First-principles data

NbWC2 (Pmm2) was studied in DFT (r2SCAN) (remark: without LO-TO splitting), where its highest-frequency Γ mode without LO–TO splitting equals 643 cm-1.
NbReMo2Se8 (Pmm2) (-1.5% biaxial strain in the (010) plane) was studied in hybrid DFT (HSE06), where its D(E) averaged from about 0.4 eV below to about 0.4 eV above E_F equals 0.303 states/eV per atom.
Within DFT-PBEsol, TiGeN2O (Cc) is found to have a calculated band gap of 2.59 eV.
Within hybrid DFT (HSE06), rock-salt HfN (Fm-3m) (uniaxial [111] strain of -2.4%) is found to have a D(E) averaged from about 0.2 eV below to about 0.2 eV above E_F of 0.250 states/eV per atom, an average band velocity magnitude at E_F of 12.72 10⁵ m/s, an energy relative to the unstrained structure of 6.849 meV per atom and a uniaxial tensile stress (negative in compression) of -8.353 GPa.
Within CHGNet 0.3.0 (machine-learned potential), magnetite (Fe3O4) (Fd-3m) (at 10 GPa) is found to have a lowest q = 0 optical phonon frequency ν_opt (minus sign if imaginary) of -828.6 cm-1.
Rh3Sc (P63/mmc) was studied in DFT (LDA), where its D(E) averaged from about 0.2 eV below to about 0.2 eV above E_F equals 0.824 states/eV per atom.
PbCs2Cl6 (P-3m1) was studied in optB86b-vdW (remark: doubtful), where its m_h* (harmonic average over directions) equals 2.237 m_e.
MoNbTi3Ge3 (P4mm) was studied in hybrid DFT (HSE06), where its magnetization M equals 0.23 μB per atom.
Within DFT (r2SCAN), TaNaN2 (R-3m) (at 10 GPa) is found to have a volume per atom of 11.2 Å3/atom.
CsCl-type AlRh (biaxially strained by -2% in the (110) plane) was studied in GW (G0W0 from PBEsol), where its D(E) averaged from about 0.2 eV below to about 0.2 eV above E_F equals 0.232 states/eV per atom and its average band velocity magnitude at E_F equals 5.701 10⁵ m/s.
Within DFT-PBEsol, Zr6CN5 (P4/mmm) is found to have a resistivity ρ at 300 K of 13.9 micro-ohm cm.
Within DFT (LDA), Zn3PbSSe3 (Cm) is found to have a volume per atom of 23.6 Å3/atom.